Crystal	Symmetry	Method	Crystallographic density Dx [g/cm3]	Decomposition energy (negative if stable) [meV per atom]	Cohesive energy [eV per atom]	measured
BaBiInO₆Sr	F4̄3m	r2SCAN	7.23	46	4.66	-
β-P₂Zn	-	r2SCAN+rVV10	3.63	-108	3.24	density = 3.55 g/cm³ (β, monoclinic)